{"compound": "KMoO3", "space_group": "Pm-3m", "system": "wavelength: 1064, thickness: 10", "method": "r2SCAN, for the best-conducting or the mean polarisation", "lowest plasmon energy ħω_p (highest-conductivity or averaged polarization) [eV]": 2.15}